{"compound": "reaction MoOF4(g) + 1/2 (CH3)2NNH2(g) → Mo(s) + CO(g) + 1/2 N2(g) + 4 HF(g)", "method": "CCSD(T) with measured sublimation enthalpies", "reaction enthalpy at 298 K [eV]": 0.42}